First-principles data

[PBE0-1/3] CaLu2O4 in Cmcm, Sb substituting for Ca, 1 in 4: theoretical E_gap (HOMO-LUMO) = 3.025 eV, total spin magnetic moment of the cell = 1 Bohr magnetons, largest on-site spin moment = 0.181 Bohr magnetons
[HISS] InAl2P2As in I-4m2, (1 0 0) face, 6.0 Å film: theoretical band gap = 1.3 eV
[DFT (LDA)] HfZr2Se3Te3 in Cm, 2D sheet, 1 layer (remark: doubtful: it includes the strain energy of another functional's geometry): ΔE_f = -1.0 eV atom⁻¹
[DFT-r2SCAN] TiGa2F8 in C2/m: theoretical widest gap in the density of states around E_F = 2.258 eV, theoretical E_gap (HOMO-LUMO) = 2.258 eV
[PET-OMat-S (machine-learned potential)] ordered CdS0.6Te0.4 in Imm2: average volume per atom = 30 Å^3/atom
[DFT-HSE06] In3GaAl2Sb6 in P2, neutral Sb vacancy (next to 1 Al, 1 Ga and 2 In), 24-atom cell: theoretical widest gap in the density of states around E_F = 0.446 eV, theoretical E_gap (HOMO-LUMO) = 0.000 eV
[WC] Hf3ZrN in Pm-3m: DOS near E_F (about ±0.4 eV) = 0.845 states/eV per atom
[DFT-HSE06] Cu3AsS4 in I-42m, Au substituting for As, 1 in 4: DOS near E_F (about ±0.4 eV) = 0.218 states/eV per atom
[PBEsol+SOC] cubic double perovskite Ba2UZnO6, Sr substitutional on Ba, 1 in 8: substitution energy E_sub = 0.3 eV
[DFT-PBEsol] Ti3VMn4 in P4/mmm: average volume per atom = 12 Å^3/atom
[HSEsol] NbCo3, slab model of the (0001) surface, about 14 Å thick: DOS near E_F (about ±0.2 eV) = 0.236 states/eV per atom, spin polarization around the Fermi energy = -0.54 %, largest on-site spin moment = 1.639 Bohr magnetons
[PBEsol+DMFT] MnB4 in Pnnm, (010) surface, 13.3 Å film: maximum long-time d-shell magnetic moment in the paramagnetic phase = 0.473 Bohr magnetons, largest instantaneous d-shell moment m_inst = 1.944 Bohr magnetons, QP mass enhancement = 1.621